HSE06 at r²SCAN's lattice predicts that B(Si)–La(Hf) in zircon-type HfSiO₄ (Cs-symmetric defect, net charge -1) has a mean B–O distance (defect B to 4 O neighbours) of 1.468 Å. optB86b-vdW on r²SCAN geometries gives Pd dissolved in V₂N (P-31m) (rich limits from the elemental reference phases or the onset of spontaneous vacancy formation, neglecting secondary compound phases) (remark: the same calculation in r2SCAN missed its lab check) an equilibrium E_a for V-vacancy-assisted diffusion from the ground-state site, V-rich of 5.10 eV and an activation energy for V-vacancy-mediated diffusion at equilibrium under N-rich conditions, referenced to the most stable site of 3.45 eV. PBE0-D3(BJ)/SMD//B3LYP-D4 predicts that the wet-etch step in which aqueous HF₂⁻ breaks the Si-O bond of the SiO₂ cluster model Si(OSiH₃)F₂-OSiH₃ (microsolvated with 1 extra explicit H₂O, c(etchant) = 1 mol L⁻¹, associative mechanism, an alternative to the lowest path found) (remark: this method missed its lab check; with so few waters the barrier may be far off) has a Δ‡G at 25 °C (greatest increase from the reactants or any preceding local minimum) of 53.1 kJ mol⁻¹. TASK on r²SCAN+rVV10 geometries gives a shorted capacitor of tetragonal (P4mm) PbTiO₃ (001) on SrO-ended SrRuO₃(001) and under Ir(001) (film 17 cation planes thick, TiO₂-terminated, cubic perovskite SrRuO₃ and fcc Ir both strained to fit the film, abrupt interfaces and a single domain, polarized downward) (remark: the same calculation in HSE06 missed its lab check; carriers spilled into the film in r2SCAN+rVV10, so barriers and fields reflect a pinned band edge, not the interface) a φ_Bn at the interface where P points from the electrode into the film of 0.72 eV, a φ_Bn at the interface where P points from the film into the electrode of -0.40 eV, a hole Schottky barrier height with polarization pointing away from the interface of 1.79 eV and a hole SBH at the interface on the head side of the polarization vector of 2.92 eV. rev-vdW-DF2 gives interstitial O in the subsurface of Al/Ru-terminated RuAl(110) (adsorbate density 5.3 O nm⁻² (4/cell), lowest-energy position of the weakest-bound atom for depths from 2.15 to 4.3 Å, remaining adsorbates on the surface) a maximal host-lattice displacement u_max produced jointly by all O atoms in the cell of 0.54 Å and a total strain energy of the substrate in the simulation cell, arising from all its O atoms of 1.80 eV. ωB97X-D3(BJ) predicts that gaseous WH4F2 has a dipole moment of 0.80 D. rev-vdW-DF2 predicts that an ordered monolayer of C6H6O (R-OH → RO* + H*, R = phenyl, H* on a surface anion) on bare β-Ga₂O₃(010) (remark: not checked against measurements; the uncoated surface has a lower, rebuilt form; a small difference, which magnifies errors) has a reaction energy ΔE_r per molecule inserted into the monolayer (from 2.91 to 4.37 molecules/nm², negative if downhill) of -1.7 eV. r²SCAN molecular dynamics gives the recoil ejection of F from the surface of hydroxylated α-Al2O3(0001), with 15.3 bridging OH per nm², then modified (added HF: 0.7 per nm²) (one trajectory with 9.583 eV imparted along the outward normal to F lying 3.22 Å below the uppermost atom and held to the surface by 2 F-Al bonds, 1.37 nm² surface cell at 0 K) a highest force resisting the escape of F from the surface of 2.76 eV/Å, an outward normal displacement of F at peak force of 0.63 Å, a polar ejection angle θ as the F clears the surface of 3 degrees, an in-plane kinetic energy of F on leaving the surface of 0.01 eV, a lattice kinetic energy as the departing F atom clears the slab of 0.63 eV and a largest slab-atom displacement at the moment the ejected F comes clear of 0.40 Å.